{"compound": "gaseous TaCl4(OH)⁻", "system": "doublet, anion of: tetrachloro(hydroxo)tantalum", "method": "ωB97X-D3(BJ)", "∠(Cl–Ta–O)_max [deg]": 123}
{"compound": "gaseous TaCl4(OiPr)⁻", "system": "doublet, anion of: tetrachloro(isopropoxo)tantalum", "method": "ωB97X-D3(BJ)", "∠(Cl–Ta–O)_max [deg]": 121}